Simulation summary

crystal; system; functional; remark; enthalpy of mixing from the two-dimensional end members ZrSSe and ZrTeSe of the same structure type [meV/atom]
Zr₂TeSSe₂; two-dimensional (2D) nanosheet; PBE; doubtful: the cell and its end members may not have kept one structure; 4.426
Zr4Te3SSe4; sheet; RPBE; doubtful: it includes the strain energy of another functional's geometry; 3.332